Calculated properties

Within r2SCAN+rVV10 shifted to the HSE06 gap, orthorhombic Fr<sub>2</sub>PtS<sub>2</sub> (francium platinum sulfide) [Immm] is found to have a refractive index along the a axis at 589 nm of 2.88, a real part of the refractive index for E ∥ b at 589 nm of 2.43 and an index of refraction along c at a wavelength of 589 nm of 2.22.

Within r2SCAN shifted to the HSE06 gap with spin–orbit coupling, tetragonal K<sub>2</sub>CaMgBi<sub>2</sub> intermetallic [P-4m2] is found to have a refractive index for 589 nm light polarised normal to the c axis of 3.57 and an index of refraction along c at a wavelength of 589 nm of 3.53.

Within r2SCAN shifted to the HSE06 gap, Ba2CuF6 [C2/m] is found to have a real part of the refractive index for E ∥ b at 589 nm of 1.55, a refractive index (589 nm, 23° from c) of 1.55 and a RI at 589 nm (vibration direction 23° from a) of 1.58.

Within r2SCAN shifted to the HSE06 gap, monoclinic KGe(CO<sub>3</sub>)(PO<sub>4</sub>) [P2<sub>1</sub>] is found to have a real part of the refractive index for E ∥ b at 589 nm of 1.55, a RI at 589 nm (vibration direction 12° from a) of 1.60 and a refractive index (589 nm, 21° from c) of 1.66.

trigonal Mg<sub>2</sub>Al<sub>2</sub>Se<sub>4</sub>S [P-3m1] was studied in r2SCAN+rVV10 shifted to the HSE06 gap, where its refractive index for 589 nm light polarised normal to the c axis equals 2.41 and its index of refraction along c at a wavelength of 589 nm equals 2.50.

Within r2SCAN+rVV10 shifted to the HSE06 gap, monoclinic LiPbGdSe<sub>3</sub> (lithium lead gadolinium selenide) [C2/m] is found to have a refractive index (589 nm, 5° from c) of 3.08, a real part of the refractive index for E ∥ b at 589 nm of 3.37 and an index of refraction at 589 nm approximately perpendicular to the bc-plane of 3.51.

Within r2SCAN shifted to the HSE06 gap, orthorhombic Pb<sub>3</sub>O<sub>5</sub> (lead oxide) [Cmce] is found to have a refractive index along the a axis at 589 nm of 2.86, a real part of the refractive index for E ∥ b at 589 nm of 2.77 and an index of refraction along c at a wavelength of 589 nm of 2.84.

Within r2SCAN shifted to the HSE06 gap, Fr3(HSeO4)(SeO4) [Cm] is found to have a refractive index at 589 nm normal to the ab plane of 1.65, a real part of the refractive index for E ∥ b at 589 nm of 1.67 and a refractive index along the a axis at 589 nm of 1.69.